Computed values

| formula | functional | remark | result |
|---|---|---|---|
| the reaction SiHI2* → SiI2* + H* on Si-terminated Mo3Si(110) | harmonic transition-state theory on rev-vdW-DF2 | this method missed its lab check on barriers | log10(k<sub>f</sub>/s⁻¹) at 200 °C 6.8; log10(k<sub>f</sub>/s⁻¹) at 300 °C 7.9; log10(k<sub>f</sub>/s⁻¹) at 400 °C 8.7; lg(k<sub>rev</sub>/s⁻¹) at 300 °C, site-normalised, unit coverages 9.3 |
| reaction Mo(C6H6)* → Mo(cyclo[CCHCHCHCHCH])* + H* on Mo(110) | harmonic transition-state theory on r²SCAN+rVV10//rev-vdW-DF2 | the same calculation in rev-vdW-DF2 missed its lab check on barriers | log10(k<sub>f</sub>/s⁻¹) at 200 °C 4.6; log10(k<sub>f</sub>/s⁻¹) at 300 °C 6.2; log10(k<sub>f</sub>/s⁻¹) at 400 °C 7.3; lg(k<sub>rev</sub>/s⁻¹) at 300 °C, site-normalised, unit coverages 1.4 |
| H-transfer step from adsorbed CH<sub>3</sub>CC to the W(110) surface, CH<sub>3</sub>CC* → CH<sub>2</sub>CC* + H* | harmonic transition-state theory on optB88-vdW//rev-vdW-DF2 | the same calculation in rev-vdW-DF2 missed its lab check on barriers | log10(k<sub>f</sub>/s⁻¹) at 200 °C 5.7; log10(k<sub>f</sub>/s⁻¹) at 300 °C 6.9; log10(k<sub>f</sub>/s⁻¹) at 400 °C 7.8; lg(k<sub>rev</sub>/s⁻¹) at 300 °C, site-normalised, unit coverages 7.6 |
| Cl-transfer step from adsorbed AlHCl to the Ru(0001) surface, AlHCl* → AlH* + Cl* | harmonic transition-state theory on rev-vdW-DF2 | this method missed its lab check on barriers | log10(k<sub>f</sub>/s⁻¹) at 200 °C 5.5; log10(k<sub>f</sub>/s⁻¹) at 300 °C 6.6; log10(k<sub>f</sub>/s⁻¹) at 400 °C 7.4; lg(k<sub>rev</sub>/s⁻¹) at 300 °C, site-normalised, unit coverages 9.3 |
| reaction SiClN(CH<sub>3</sub>)<sub>2</sub>(a) → SiN(CH<sub>3</sub>)<sub>2</sub>(a) + Cl(a) on RhSi(011) in the MnP structure with Si termination (axes b < a < c) | harmonic transition-state theory on RPBE//rev-vdW-DF2 | no saddle, as the path falls straight to the products | log10(k<sub>f</sub>/s⁻¹) at 200 °C 10.4; log10(k<sub>f</sub>/s⁻¹) at 300 °C 11.1; log10(k<sub>f</sub>/s⁻¹) at 400 °C 11.5; lg(k<sub>rev</sub>/s⁻¹) at 300 °C, site-normalised, unit coverages 13.1 |
| Ti(C<sub>2</sub>H<sub>4</sub>)F<sub>3</sub>(a) → TiF<sub>3</sub>(a) + C<sub>2</sub>H<sub>4</sub>(a) at the Al-terminated Al<sub>3</sub>Ti(110) surface | harmonic transition-state theory on optB88-vdW//rev-vdW-DF2 | the same calculation in rev-vdW-DF2 missed its lab check on barriers | log10(k<sub>f</sub>/s⁻¹) at 200 °C 4.5; log10(k<sub>f</sub>/s⁻¹) at 300 °C 6.1; log10(k<sub>f</sub>/s⁻¹) at 400 °C 7.1; lg(k<sub>rev</sub>/s⁻¹) at 300 °C, site-normalised, unit coverages 11.7 |
| the reaction Ta(CH3O)2(NH)* → Ta(CH3O)(NH)* + CH3O* on N-terminated ε-TaN(10-11) | harmonic transition-state theory on r²SCAN+rVV10//rev-vdW-DF2 | the same calculation in rev-vdW-DF2 missed its lab check on barriers; an earlier saddle may be higher | log10(k<sub>f</sub>/s⁻¹) at 200 °C -0.7; log10(k<sub>f</sub>/s⁻¹) at 300 °C 1.8; log10(k<sub>f</sub>/s⁻¹) at 400 °C 3.5; lg(k<sub>rev</sub>/s⁻¹) at 300 °C, site-normalised, unit coverages 2.7 |
| decomposition of Si<sub>3</sub>H<sub>8</sub>* into SiH<sub>3</sub>SiH<sub>2</sub>SiH<sub>2</sub>* and H* over Si/Ti-terminated TiSi<sub>2</sub>(131) in the C54 phase (lattice constants ordered a < b < c) | harmonic transition-state theory on rev-vdW-DF2 | this method missed its lab check on barriers; it probably has a faster way to split | log10(k<sub>f</sub>/s⁻¹) at 200 °C 13.0; log10(k<sub>f</sub>/s⁻¹) at 300 °C 13.1; log10(k<sub>f</sub>/s⁻¹) at 400 °C 13.1; log10 of the reactive uptake coefficient per gas-surface collision at T = 300 °C 0.0 |
| the reaction Al(CH3)3Cl* → Al(CH3)3* + Cl* on Al-terminated γ-TiAl(110) | harmonic transition-state theory on rev-vdW-DF2 | this method missed its lab check on barriers; only an estimate, as no saddle converged | log10(k<sub>f</sub>/s⁻¹) at 200 °C 8.7; log10(k<sub>f</sub>/s⁻¹) at 300 °C 9.4; log10(k<sub>f</sub>/s⁻¹) at 400 °C 9.9; lg(k<sub>rev</sub>/s⁻¹) at 300 °C, site-normalised, unit coverages 7.6 |
| dissociation of adsorbed MoNF<sub>5</sub> into adsorbed MoNF<sub>4</sub> and F on Mo/N-terminated β-Mo<sub>2</sub>N(001) | harmonic transition-state theory on RPBE//rev-vdW-DF2 | - | log10(k<sub>f</sub>/s⁻¹) at 200 °C 7.4; log10(k<sub>f</sub>/s⁻¹) at 300 °C 8.4; log10(k<sub>f</sub>/s⁻¹) at 400 °C 9.1; lg(k<sub>rev</sub>/s⁻¹) at 300 °C, site-normalised, unit coverages -7.6 |
| reaction Ru(CO)* → Ru* + CO* on Ru/Si-terminated CsCl-type RuSi(110) | harmonic transition-state theory on r²SCAN+rVV10//rev-vdW-DF2 | the same calculation in rev-vdW-DF2 missed its lab check on barriers | log10(k<sub>f</sub>/s⁻¹) at 200 °C 6.9; log10(k<sub>f</sub>/s⁻¹) at 300 °C 7.8; log10(k<sub>f</sub>/s⁻¹) at 400 °C 8.5; lg(k<sub>rev</sub>/s⁻¹) at 300 °C, site-normalised, unit coverages 9.0 |
| CH<sub>3</sub>OH* + Cl* → CH<sub>3</sub>O* + HCl* on Rh(211) | harmonic transition-state theory on rev-vdW-DF2 | this method missed its lab check on barriers; freeing the products takes more than this barrier; only an estimate, as no saddle converged; a reactant or product has no intact minimum | base-10 logarithm of the per-site forward rate constant in s⁻¹ at 200 °C and unit coverages 0.5; base-10 logarithm of the per-site forward rate constant in s⁻¹ at 300 °C and unit coverages 2.7; base-10 logarithm of the per-site forward rate constant in s⁻¹ at 400 °C and unit coverages 4.3 |
| MoO<sub>2</sub>Br(a) → MoO<sub>2</sub>(a) + Br(a) on the Si-terminated (112) face of the tetragonal polymorph of MoSi<sub>2</sub> | harmonic transition-state theory on rev-vdW-DF2 | this method missed its lab check on barriers; the surface itself rearranges | log10(k<sub>f</sub>/s⁻¹) at 200 °C 10.4; log10(k<sub>f</sub>/s⁻¹) at 300 °C 10.7; log10(k<sub>f</sub>/s⁻¹) at 400 °C 11.0 |
| H-transfer step from adsorbed C<sub>2</sub>H<sub>2</sub> to the Ir(211) surface, C<sub>2</sub>H<sub>2</sub>* → CHC* + H* | harmonic transition-state theory on optB88-vdW//rev-vdW-DF2 | the same calculation in rev-vdW-DF2 missed its lab check on barriers | log10(k<sub>f</sub>/s⁻¹) at 200 °C 8.5; log10(k<sub>f</sub>/s⁻¹) at 300 °C 9.4; log10(k<sub>f</sub>/s⁻¹) at 400 °C 10.0; lg(k<sub>rev</sub>/s⁻¹) at 300 °C, site-normalised, unit coverages 5.5; log10 of the reactive uptake coefficient per gas-surface collision at T = 300 °C 0.0 |
| the reaction C2H6* → 2 CH3* on Al-terminated θ-CuAl2(001) | harmonic transition-state theory on r²SCAN+rVV10//rev-vdW-DF2 | the same calculation in rev-vdW-DF2 missed its lab check on barriers | log10(k<sub>f</sub>/s⁻¹) at 200 °C -17.9; log10(k<sub>f</sub>/s⁻¹) at 300 °C -12.7; log10(k<sub>f</sub>/s⁻¹) at 400 °C -9.0; lg(k<sub>rev</sub>/s⁻¹) at 300 °C, site-normalised, unit coverages -14.4; log10 of the reactive uptake coefficient per gas-surface collision at T = 300 °C -24.7 |
| the reaction CH3CCH* → CH3C* + CH* on Al/Ni-terminated NiAl(110) | harmonic transition-state theory on optB88-vdW//rev-vdW-DF2 | the same calculation in rev-vdW-DF2 missed its lab check on barriers | log10(k<sub>f</sub>/s⁻¹) at 200 °C -3.0; log10(k<sub>f</sub>/s⁻¹) at 300 °C -0.2; log10(k<sub>f</sub>/s⁻¹) at 400 °C 1.8; lg(k<sub>rev</sub>/s⁻¹) at 300 °C, site-normalised, unit coverages 5.0; log10 of the reactive uptake coefficient per gas-surface collision at T = 300 °C -1.0 |
| decomposition SiH<sub>2</sub>F<sub>2</sub>* → SiH<sub>2</sub>F* + F* over Si-terminated IrSi(011), indexed with b < a < c | harmonic transition-state theory on r²SCAN+rVV10//rev-vdW-DF2 | the same calculation in rev-vdW-DF2 missed its lab check on barriers; the path may rise further; only an estimate, as no saddle converged | log10(k<sub>f</sub>/s⁻¹) at 200 °C 7.9; log10(k<sub>f</sub>/s⁻¹) at 300 °C 8.6; log10(k<sub>f</sub>/s⁻¹) at 400 °C 9.0; lg(k<sub>rev</sub>/s⁻¹) at 300 °C, site-normalised, unit coverages -6.4; log10 of the reactive uptake coefficient per gas-surface collision at T = 300 °C -3.8 |
| conversion of adsorbed Al(CH<sub>3</sub>)<sub>3</sub> and adsorbed ScCl<sub>3</sub> into adsorbed Al(CH<sub>3</sub>)<sub>3</sub>Cl and adsorbed ScCl<sub>2</sub> on Al/Sc-terminated Al<sub>3</sub>Sc(111) | harmonic transition-state theory on rev-vdW-DF2 | this method missed its lab check on barriers; only an estimate, as no saddle converged | base-10 logarithm of the per-site forward rate constant in s⁻¹ at 200 °C and unit coverages 0.0; base-10 logarithm of the per-site forward rate constant in s⁻¹ at 300 °C and unit coverages 2.0; base-10 logarithm of the per-site forward rate constant in s⁻¹ at 400 °C and unit coverages 3.5 |
| the reaction CH2* → CH* + H* on Si-terminated Mo5Si3(110) | harmonic transition-state theory on rev-vdW-DF2 | this method missed its lab check on barriers | log10(k<sub>f</sub>/s⁻¹) at 200 °C 7.9; log10(k<sub>f</sub>/s⁻¹) at 300 °C 8.8; log10(k<sub>f</sub>/s⁻¹) at 400 °C 9.4; lg(k<sub>rev</sub>/s⁻¹) at 300 °C, site-normalised, unit coverages 6.0 |
| SiCl<sub>2</sub>OCH<sub>3</sub>(a) → SiClOCH<sub>3</sub>(a) + Cl(a) on the Si-terminated (10-12) face of TaSi<sub>2</sub> | harmonic transition-state theory on optB88-vdW//rev-vdW-DF2 | the same calculation in rev-vdW-DF2 missed its lab check on barriers; the surface itself rearranges | log10(k<sub>f</sub>/s⁻¹) at 200 °C 7.4; log10(k<sub>f</sub>/s⁻¹) at 300 °C 8.1; log10(k<sub>f</sub>/s⁻¹) at 400 °C 8.6; lg(k<sub>rev</sub>/s⁻¹) at 300 °C, site-normalised, unit coverages 9.8 |
| CH<sub>2</sub>CNCH<sub>2</sub>(a) → CH<sub>2</sub>CN(a) + CH<sub>2</sub>(a) at the Si-terminated NiSi<sub>2</sub>(111) surface | harmonic transition-state theory on r²SCAN+rVV10//rev-vdW-DF2 | the same calculation in rev-vdW-DF2 missed its lab check on barriers | log10(k<sub>f</sub>/s⁻¹) at 200 °C 4.0; log10(k<sub>f</sub>/s⁻¹) at 300 °C 5.8; log10(k<sub>f</sub>/s⁻¹) at 400 °C 7.1; lg(k<sub>rev</sub>/s⁻¹) at 300 °C, site-normalised, unit coverages 5.0 |
| Co(NO)* → Co* + NO* on the Al/Co-terminated (110) surface of CoAl | harmonic transition-state theory on r²SCAN+rVV10//rev-vdW-DF2 | the same calculation in rev-vdW-DF2 missed its lab check on barriers; the energy of spin polarization is rev-vdW-DF2's; the saddle has no imaginary mode on a rigid slab; may be too high, as its change with spin is borrowed; an earlier saddle may be higher; the slab's lower magnetic state isn't used | log10(k<sub>f</sub>/s⁻¹) at 200 °C 9.6; log10(k<sub>f</sub>/s⁻¹) at 300 °C 10.0; log10(k<sub>f</sub>/s⁻¹) at 400 °C 10.3 |
| dissociation step *Ti(NH<sub>3</sub>)Cl<sub>3</sub> → *TiCl<sub>3</sub> + *NH<sub>3</sub> on the (100) facet of TiN terminated by both N and Ti | harmonic transition-state theory on r²SCAN+rVV10//rev-vdW-DF2 | the same calculation in rev-vdW-DF2 missed its lab check on barriers | log10(k<sub>f</sub>/s⁻¹) at 200 °C 6.7; log10(k<sub>f</sub>/s⁻¹) at 300 °C 8.0; log10(k<sub>f</sub>/s⁻¹) at 400 °C 9.0 |
| reaction (MeCp)* + O* → cyclo[C(CH2)CHCHCHCH]* + OH* on Pt(111) | harmonic transition-state theory on RPBE//rev-vdW-DF2 | the barrier may be too low, as DFT didn't follow the whole path | base-10 logarithm of the per-site forward rate constant in s⁻¹ at 200 °C and unit coverages 4.6; base-10 logarithm of the per-site forward rate constant in s⁻¹ at 300 °C and unit coverages 6.0; base-10 logarithm of the per-site forward rate constant in s⁻¹ at 400 °C and unit coverages 7.0; lg(k<sub>rev</sub>/s⁻¹) at 300 °C, site-normalised, unit coverages 4.0 |
| Ta(CH<sub>3</sub>)Br<sub>4</sub>(a) + H(a) → TaBr<sub>4</sub>(a) + CH<sub>4</sub>(a) on Al<sub>3</sub>Ta(110) (Al-terminated) | harmonic transition-state theory on r²SCAN+rVV10//rev-vdW-DF2 | the same calculation in rev-vdW-DF2 missed its lab check on barriers; a lower minimum lies just before the saddle | base-10 logarithm of the per-site forward rate constant in s⁻¹ at 200 °C and unit coverages 5.9; base-10 logarithm of the per-site forward rate constant in s⁻¹ at 300 °C and unit coverages 7.1; base-10 logarithm of the per-site forward rate constant in s⁻¹ at 400 °C and unit coverages 7.9 |
| SiHCH<sub>3</sub>* → CH<sub>3</sub>* + SiH* on Ni(111) | harmonic transition-state theory on RPBE//rev-vdW-DF2 | - | log10(k<sub>f</sub>/s⁻¹) at 200 °C -0.4; log10(k<sub>f</sub>/s⁻¹) at 300 °C 1.8; log10(k<sub>f</sub>/s⁻¹) at 400 °C 3.4; lg(k<sub>rev</sub>/s⁻¹) at 300 °C, site-normalised, unit coverages 8.7 |
| CHNH<sub>2</sub>* dissociation to CHNH* + H* over Si-terminated TiSi(210) (lattice constants b < c < a) | harmonic transition-state theory on RPBE//rev-vdW-DF2 | - | log10(k<sub>f</sub>/s⁻¹) at 200 °C 1.1; log10(k<sub>f</sub>/s⁻¹) at 300 °C 3.2; log10(k<sub>f</sub>/s⁻¹) at 400 °C 4.8; lg(k<sub>rev</sub>/s⁻¹) at 300 °C, site-normalised, unit coverages 5.6 |
| WOCl<sub>2</sub>(a) → WCl<sub>2</sub>(a) + O(a) on the Si-terminated (112) face of the tetragonal polymorph of WSi<sub>2</sub> | harmonic transition-state theory on r²SCAN+rVV10//rev-vdW-DF2 | the same calculation in rev-vdW-DF2 missed its lab check on barriers | log10(k<sub>f</sub>/s⁻¹) at 200 °C 5.5; log10(k<sub>f</sub>/s⁻¹) at 300 °C 6.7; log10(k<sub>f</sub>/s⁻¹) at 400 °C 7.6 |
| SiH<sub>4</sub>* + Cl* -> SiH<sub>3</sub>* + HCl* on Ni/Si-terminated NiSi (111) | harmonic transition-state theory on RPBE//rev-vdW-DF2 | DFT didn't follow the whole path | base-10 logarithm of the per-site forward rate constant in s⁻¹ at 200 °C and unit coverages -3.3; base-10 logarithm of the per-site forward rate constant in s⁻¹ at 300 °C and unit coverages -0.8; base-10 logarithm of the per-site forward rate constant in s⁻¹ at 400 °C and unit coverages 0.9; lg(k<sub>rev</sub>/s⁻¹) at 300 °C, site-normalised, unit coverages 4.6 |
| reaction (Cp)* → CHCHCHCHCH* on Co/Si-terminated CoSi(100) | harmonic transition-state theory on optB88-vdW//rev-vdW-DF2 | the same calculation in rev-vdW-DF2 missed its lab check on barriers; the barrier may be too low, as DFT didn't follow the whole path | log10(k<sub>f</sub>/s⁻¹) at 200 °C 2.0; log10(k<sub>f</sub>/s⁻¹) at 300 °C 3.9; log10(k<sub>f</sub>/s⁻¹) at 400 °C 5.3; log10 of the reverse rate constant in s⁻¹ at 300 °C 6.1 |